Calculations on Pd7PtGe4Si4 [Pm] with DFT (r2SCAN) yield an average DOS within approximately ±0.4 eV of the Fermi level of 0.256 states/eV per atom. With DFT (PBE), we obtain for InGaAl2Se6 [R3] (remark: doubtful) an average DOS within approximately ±0.4 eV of the Fermi level of 0.024 states/eV per atom. With DFT (PBE), we obtain for Ti2CN [R-3m] an average DOS within approximately ±0.4 eV of the Fermi level of 0.324 states/eV per atom. Calculations on Cd_Cu in Cu2NiTi3S8 [R-3m] (1 in 4) with DFT (PBE) yield an average DOS within approximately ±0.4 eV of the Fermi level of 0.431 states/eV per atom, a spin polarization around the Fermi energy of 6.73 %, a net spin magnetisation per cell of 3.264 μ_B and a highest spin moment of any atom of 0.897 μ_B. With DFT (PBEsol), we obtain for Sn_Cu in L12 AlCu3 (1 in 24) an average DOS within approximately ±0.4 eV of the Fermi level of 0.280 states/eV per atom. Calculations on Ti4Pt12Si15Ge [Cm] with DFT (r2SCAN) yield an average DOS within approximately ±0.4 eV of the Fermi level of 0.440 states/eV per atom. With DFT (PBEsol), we obtain for ZrTiSi2 [Pmc21] an average DOS within approximately ±0.4 eV of the Fermi level of 0.370 states/eV per atom. With vdW-DF-C09, we obtain for a (0001)-oriented Zr3C2 surface [R-3c] (10.7 Å film) an average DOS within approximately ±0.4 eV of the Fermi level of 0.743 states/eV per atom.